| Formula | Space group | Case | Method | ΔE_sub [eV] |
|---|---|---|---|---|
| beta-lithium orthophosphate | - | N substitutional on O (site 3 of 3), 1 in 16 | optPBE-vdW | 5.54 |
| Zr4SiC2 | #63 | P substitutional on C, 1 in 8 | r2SCAN | -0.59 |